First-principles data

Ce2Cl6Rb (C2/c) / r2SCAN+U / shortest Ce–Cl distance 2.89 angstrom / shortest Rb–Cl distance 3.29 angstrom
AgF9Pd3 (C2/c) / DFT-r2SCAN / shortest Pd–F distance 1.94 angstrom / shortest Ag–F distance 2.15 angstrom
SrLaPd2As2 (P-3m1) / DFT-r2SCAN / shortest Pd–As distance 2.51 angstrom / shortest La–As distance 3.22 angstrom / shortest Sr–Pd distance 3.32 angstrom
Al3Cm3Si3O12N2 (C2) / DFT-r2SCAN / shortest Si–O distance 1.63 angstrom / shortest Si–N distance 1.68 angstrom / shortest Al–O distance 1.76 angstrom / shortest Cm–O bond length 2.21 angstrom
EuAuIn4 (Cmcm) / DFT-r2SCAN / shortest Au–In distance 2.77 angstrom / nearest-neighbour In–In distance 3.05 angstrom / shortest Eu–In distance 3.21 angstrom
ZrZn11Al (C2/m) / DFT-r2SCAN / nearest-neighbour Zn–Zn distance 2.52 angstrom / shortest Zn–Al distance 2.55 angstrom / shortest Zr–Zn distance 3.02 angstrom
HfNiS5Sr2 (Cmc21) / DFT-r2SCAN / shortest Ni–S distance 2.23 angstrom / shortest Hf–S distance 2.49 angstrom / shortest Sr–S distance 2.92 angstrom
MnW5 (Cmmm) / DFT-r2SCAN / nearest-neighbour W–W distance 2.69 angstrom / shortest W–Mn distance 2.70 angstrom
CdSn2S3 (Imm2) / r2SCAN+rVV10 / shortest Cd–S distance 2.54 angstrom / shortest Sn–S distance 2.65 angstrom
RbErS2 (R-3m) / r2SCAN+rVV10 / shortest Er–S distance 2.73 angstrom / shortest Rb–S distance 3.29 angstrom
Sc3Ni2Cu3 (P-62m) / DFT-r2SCAN / nearest-neighbour Cu–Cu distance 2.56 angstrom / shortest Ni–Cu distance 2.58 angstrom / shortest Sc–Ni distance 2.61 angstrom
In7Pd4Sr3 (C2/m) / DFT-r2SCAN / shortest Pd–In distance 2.73 angstrom / shortest Sr–Pd distance 3.22 angstrom
K2Np2O7Tl (P-1) / r2SCAN+U / shortest Np–O distance 1.91 angstrom / shortest K–O distance 2.64 angstrom / shortest Tl–O distance 3.04 angstrom
Cr3Si-type AlMo3 / DFT-r2SCAN / nearest-neighbour Mo–Mo distance 2.47 angstrom / shortest Mo–Al distance 2.76 angstrom
AgPd3Sc4 (P4/mmm) / DFT-r2SCAN / shortest Sc–Pd distance 2.85 angstrom / shortest Sc–Ag distance 2.95 angstrom
Ba2Pt6ZnB (R-3m) / DFT-r2SCAN / shortest Pt–B distance 2.15 angstrom / shortest Pt–Zn distance 2.63 angstrom / shortest Ba–Pt distance 3.22 angstrom
C10H3Cl6NO (P21) / r2SCAN+rVV10 / shortest H–O distance 0.97 angstrom / shortest C–H distance 1.08 angstrom / shortest C–O distance 1.34 angstrom / nearest-neighbour C–C distance 1.37 angstrom / shortest C–N distance 1.38 angstrom / shortest C–Cl distance 1.69 angstrom
BNiTa (Cmcm) / DFT-r2SCAN / nearest-neighbour B–B distance 1.79 angstrom / shortest Ni–B distance 2.23 angstrom / shortest Ta–B distance 2.39 angstrom
IrNi3 (Imm2) / DFT-r2SCAN / nearest-neighbour Ni–Ni distance 2.52 angstrom / shortest Ni–Ir distance 2.53 angstrom
Br8FeK6 (I4/mmm) / r2SCAN+U+rVV10 / shortest Fe–Br distance 2.69 angstrom / shortest K–Br distance 3.22 angstrom
epsilon-O5PV (Cc) / DFT-r2SCAN / shortest P–O distance 1.52 angstrom / shortest V–O distance 1.57 angstrom
Sc3AsP2 (Pnma) / DFT-r2SCAN / shortest Sc–P distance 2.65 angstrom / shortest Sc–As distance 2.69 angstrom
Ca2CuGe4Ni3 (P-4m2) / DFT-r2SCAN / shortest Ni–Ge distance 2.37 angstrom / shortest Cu–Ge distance 2.41 angstrom / shortest Ca–Ge distance 3.12 angstrom
Ba8I4P3Sb (R-3m) / r2SCAN+rVV10 / shortest Ba–P distance 3.21 angstrom / shortest Ba–Sb distance 3.34 angstrom / shortest Ba–I distance 3.61 angstrom
Hf2InSb3 (P-4m2) / DFT-r2SCAN / shortest In–Sb distance 2.84 angstrom / shortest Hf–Sb distance 3.02 angstrom
Fe2Y6Zn (Immm) / DFT-r2SCAN / nearest-neighbour Fe–Fe distance 2.19 angstrom / shortest Y–Fe distance 2.85 angstrom / shortest Y–Zn distance 3.04 angstrom
Au2BiGe (R3m) / DFT-r2SCAN / shortest Au–Ge distance 2.66 angstrom / shortest Au–Bi distance 2.99 angstrom
C10H8FNO2S (P-1) / r2SCAN+rVV10 / shortest C–H distance 1.08 angstrom / shortest C–N distance 1.16 angstrom / shortest C–F distance 1.36 angstrom / nearest-neighbour C–C distance 1.39 angstrom / shortest O–S distance 1.44 angstrom
C10H16O5 (P1) / r2SCAN+rVV10 / shortest H–O distance 0.98 angstrom / shortest C–H distance 1.09 angstrom / shortest C–O distance 1.39 angstrom
RuTi4 (R-3m) / DFT-r2SCAN / shortest Ti–Ru distance 2.52 angstrom
CrPdTe3 (R-3) / DFT-r2SCAN / shortest Cr–Te distance 2.72 angstrom / shortest Pd–Te distance 2.73 angstrom
Pd12P5 (I4/m) / DFT-r2SCAN / shortest Pd–P distance 2.37 angstrom